Computed values

Formula	Space group	Method	Density of states within about 0.2 eV of the Fermi level [states/eV per atom]
ZrPtSe2Te2	Cm	mBEEF	0.138